Calculated properties

crystal  symmetry  system  functional  result
Cd2Pb4Se5Te(10-10) slab  P-3m1  slab thickness = 3.7 Å  LAK  calculated bandgap energy 1.3 eV
Ga5As2Sb3(100) slab  I-4m2  slab thickness = 4.2 Å  HSE06  ionization potential (IP) 5.1 eV